First-principles data

Compound & Space group & Theory & DOS within ~0.4 eV of E$_F$ [states/eV per atom] \\
\hline
La2Ir2Au & P2/m & HSE06 & 0.461 \\